r2SCAN run on Ba2Ir2Sn (C2/c, no. 15) finished: magnetic moment per atom = 0.00 Bohr magnetons per atom
r2SCAN+rVV10 run on L12 LaSn3 (Pm-3m) finished: density = 7.55 g/cm^3, formation energy with respect to competing phases = -9 meV/atom, cohesive energy (E_coh) = 4.27 eV per atom, density of states at the Fermi level = 0.70 per eV per atom
r2SCAN+rVV10 run on Cu2MgIn2S5 (I-42d, no. 122) finished: atomic volume = 21.2 Å³/atom
r2SCAN+rVV10 run on CrTiN2 (R-3m) finished: E_f = -1.46 eV per atom